First-principles data

## intermetallic Zr2CoGa [P2_1/m, no. 11], (110) face, thickness t = 9.1 Å
r2SCAN+rVV10 results
remark: doubtful: it includes the strain energy of another functional's geometry
surface energy: 2.34 J/m²

## Zr3Ge2SiN8 [Imm2, no. 44]
evGW@r2SCAN results
theoretical maximum gap around the Fermi energy: 1.979 eV
theoretical HOMO-LUMO gap: 1.979 eV

## magnesium platinum palladium boride Mg2Pt4Pd2B [I4/mmm, no. 139], (101) face, thickness t = 13.9 Å
PBEsol results
surface energy: 1.84 J/m²

## Ruddlesden-Popper SnBa2O4, (100) face, thickness t = 10.4 Å
r2SCAN results
valence band maximum below the vacuum level: 4.15 eV

## InCdRbIBr5 [P1, no. 1]
r2SCAN results
compression modulus: 13 GPa

## ordered Sn0.5Ge0.5O2 [C2/m, no. 12]
HSE06 results
average volume per atom: 13.1 A^3/atom

## barium strontium manganese oxide BaSrMnO4 [I4mm, no. 107]
r2SCAN results
largest local magnetic moment (spin contribution): 2.579 μB

## Cu3SbTe4 [Pmn2_1, no. 31], (010) face, thickness t = 14.6 Å
LDA results
WF: 5.15 eV

## ordered Al0.75Ga0.25Sb0.75As0.25 [R3m, no. 160], Pb on the Ga site (Pb(Ga)), 1-in-4 replacement
PET-MAD-S 1.6+D3(BJ) (machine-learned potential) results
ΔE_sub: 1.02 eV

## NiAs-type TiS, (11-20) face, thickness t = 4.8 Å
r2SCAN results
density of states within about 0.2 eV of the Fermi energy: 0.874 states/eV per atom

## tantalum tungsten selenide Ta4WSe10 [Cm, no. 8], isolated sheet, layer count 1
rVV10 results
E_f: -0.58 eV atom⁻¹

## ordered AlAs0.4Sb0.6 [Cm, no. 8], (010) face, thickness t = 4.2 Å
HSE06 results
valence band maximum below the vacuum level: 5.73 eV